r2SCAN run on Ba-Ag-In compound BaAg9In2 (R-3m, no. 166) finished: optical absorption per unit volume of a small spherical particle in water between 400 and 700 nm = 25 μm²/μm³, optical absorption per unit volume of a small spherical particle in water between 700 and 1350 nm = 2.9 μm²/μm³
r2SCAN run on Sc-In compound ScIn7 (Fm-3m, no. 225) finished: optical absorption per unit volume of a small spherical particle in water between 400 and 700 nm = 7.4 μm²/μm³, optical absorption per unit volume of a small spherical particle in water between 700 and 1350 nm = 1.7 μm²/μm³